Compound & Space group & System & Theory & Calculated energy band gap [eV] & observed \\
\hline
Cd4 Mg1 S2 Se3 & Imm2 & - & DFT-HSE06 & 1.97 & - \\
O1 Sr2 Te1 & P4/nmm & in the Ba$_2$OTe lattice & r2SCAN+D4 & 2.58 & - \\
ordered TaTe$_{1.25}$Se$_{0.75}$ & Cm & - & HSEsol & 0.00 & - \\
LiYCl4 & C2/m & - & HSE06+D3 & 5.21 & - \\
Ca1 S2 Sc1 & P6$_3$/mmc & in the CaYS$_2$ lattice & DFT-PBEsol & 0.00 & - \\
Si3 Ti2 V1 & Amm2 & under an applied pressure of 8 GPa & DFT (LDA) & 0.00 & - \\
O6 P2 Ra1 & P$\bar{3}$1m & in the RaAs$_2$O$_6$ lattice & r2SCAN+D3(BJ) & 4.18 & - \\
Hf1 Ir1 Mg1 Zn1 & F$\bar{4}$3m & in the MgTiIrZn lattice & DFT-PBEsol & 0.00 & - \\
Be1 Cd3 S2 Se2 & R3m & -0.5% isotropic strain within the (10$\bar{1}$0) plane & evGW0@r2SCAN & 2.02 & - \\
Br1 F1 Pb1 & P2$_1$/m & - & DD-RSH-CAM & 4.62 & - \\
Cu2 O3 Pb1 & Cmmm & in the BaCu$_2$O$_3$ lattice & HSE12 & 0.00 & - \\
S & P3$_2$21 & +1.5% [0001] uniaxial strain, lateral dimensions fixed & DSH & 3.97 & unstrained S (Fddd): band gap 2.6 eV (300 K) \\